## MnO (manganous oxide) [R3m]
DFT (PBEsol) results
volumetric mass density: 4.858 g/cm3
average nearest-neighbor distance ⟨d_NN⟩: 1.927 Å
unit-cell parameter a: 3.355 Å
unit cell dimension c: 7.464 Å
⟨d_NN⟩ (Mn site, 4-fold coordination): 1.994 Å
experiment: MnO (Fm-3m): density 5.37 g/cm³ (296 K)

## La6FeRuBi2 [R3m]
DFT (PBEsol) results
volumetric mass density: 7.919 g/cm3
average nearest-neighbor distance ⟨d_NN⟩: 2.797 Å
unit-cell parameter a: 7.464 Å
unit cell dimension c: 18.36 Å
mean Fe–neighbor distance (6 nearest neighbors): 2.597 Å
mean Ru–neighbor distance (6 nearest neighbors): 2.695 Å

## RbCoSe2 [I-4m2]
r2SCAN meta-GGA results
volumetric mass density: 4.972 g/cm3
average nearest-neighbor distance ⟨d_NN⟩: 2.572 Å
unit-cell parameter a: 3.987 Å
unit cell dimension c: 12.70 Å
⟨d_NN⟩ (Co site, 4-fold coordination): 2.253 Å

## Hf3InN4 [Pm-3m]
r2SCAN meta-GGA results
volumetric mass density: 12.21 g/cm3
average nearest-neighbor distance ⟨d_NN⟩: 2.290 Å
unit-cell parameter a: 4.579 Å
mean Hf–neighbor distance (6 nearest neighbors): 2.290 Å
mean In–neighbor distance (6 nearest neighbors): 2.290 Å

## LaYCoNiSe6 [R3]
r2SCAN meta-GGA results
volumetric mass density: 6.525 g/cm3
average nearest-neighbor distance ⟨d_NN⟩: 2.538 Å
unit-cell parameter a: 7.130 Å
unit cell dimension c: 14.21 Å
mean La–neighbor distance (11 nearest neighbors): 3.209 Å
mean Y–neighbor distance (11 nearest neighbors): 3.167 Å

## Hg3Al3S3I2Br [P31m]
DFT (PBEsol) results
volumetric mass density: 5.492 g/cm3
average nearest-neighbor distance ⟨d_NN⟩: 2.589 Å
unit-cell parameter a: 6.386 Å
unit cell dimension c: 9.525 Å
average Br nearest-neighbor distance: 2.234 Å
average I nearest-neighbor distance: 2.462 Å

## IrRh2Al3 [Cmmm]
r2SCAN meta-GGA results
volumetric mass density: 9.989 g/cm3
average nearest-neighbor distance ⟨d_NN⟩: 2.577 Å
unit-cell parameter a: 4.219 Å
unit cell dimension b: 12.65 Å
unit cell dimension c: 2.984 Å
⟨d_NN⟩ (Rh site, 8-fold coordination): 2.582 Å

## Cu4Zn2SiGeS8 [Pm]
HSE06 hybrid DFT results
volumetric mass density: 4.136 g/cm3
average nearest-neighbor distance ⟨d_NN⟩: 2.235 Å
unit-cell parameter a: 6.178 Å
unit cell dimension b: 7.406 Å
unit cell dimension c: 6.514 Å
β (conventional cell): 90.10 degrees